First-principles data

crystal; space group; case; functional; remark; result
monoclinic ZrO2; -; Nb_Zr-O_i complex, charge -2, spin 1/2, about C1 symmetry, nucleus: O with 1 Nb at 2.09 Å, 2 Zr at 2.09 to 2.17 Å and 2 O at 2.32 to 2.37 Å, part of the defect, 2.09 Å from the atom with the most spin; r²SCAN on HSE06 geometries; in a test radical the isotropic part was over 25% off the all-electron value; "¹⁷O Fermi contact term -3.69 MHz; ¹⁷O dipolar hyperfine coupling T (A∥ = a_iso + 2T) -4.64 MHz"
sapphire (Al2O3); -; Hf_Al-Hf_Al complex, charge +1, spin 1/2, about D3 symmetry, nucleus: O with 4 Al at 1.87 to 1.98 Å, 3.59 Å from the atom with the most spin, mean of 3 alike; DD-PBE0 on HSE06 geometries; -; "¹⁷O Fermi contact term -1.04 MHz; ¹⁷O dipolar hyperfine coupling T (A∥ = a_iso + 2T) -0.20 MHz; nuclear quadrupole coupling constant of ¹⁷O 2.35 MHz; net unpaired spin inside the atomic Voronoi polyhedron 0.000 electrons"
monoclinic HfO2; -; Nb_Hf-Zr_Hf complex, charge -1, spin 1, about C1 symmetry, nucleus: O with 3 Hf at 2.13 to 2.21 Å and 1 Nb at 2.22 Å, 2.22 Å from the atom with the most spin; DD-PBE0 on HSE06 geometries; -; "¹⁷O Fermi contact term 1.41 MHz; ¹⁷O dipolar hyperfine coupling T (A∥ = a_iso + 2T) -1.68 MHz; nuclear quadrupole coupling constant of ¹⁷O -0.77 MHz; net unpaired spin inside the atomic Voronoi polyhedron 0.063 electrons"
β-Ga2O3; C2/m; Al_Ga-Li_Ga complex, charge 0, spin 1, on the Ga site with 4 O at a mean 1.84 Å and the Ga site with 6 O at a mean 2.00 Å, about C1 symmetry, nucleus: O with 3 Ga at 1.85 to 1.99 Å, 3.94 Å from the atom with the most spin; PBEsol on HSE06 geometries; -; "¹⁷O Fermi contact term -11.6 MHz; ¹⁷O dipolar hyperfine coupling T (A∥ = a_iso + 2T) -14.7 MHz; nuclear quadrupole coupling constant of ¹⁷O 2.62 MHz; net unpaired spin inside the atomic Voronoi polyhedron 0.181 electrons"
ordered Hf0.5Zr0.5O2; Pc; La_Hf-Sc_Hf complex, polar orthorhombic phase, Hf and Zr in alternate (001) planes, charge -1, spin 1/2, about C1 symmetry, nucleus: O with 2 Hf at 2.05 to 2.15 Å and 1 Zr at 2.15 Å, 4.55 Å from the atom with the most spin; r²SCAN on HSE06 geometries; "this charge is never the stable one; in a test radical the isotropic part was over 25% off the all-electron value"; "¹⁷O Fermi contact term -6.34 MHz; ¹⁷O dipolar hyperfine coupling T (A∥ = a_iso + 2T) -5.92 MHz"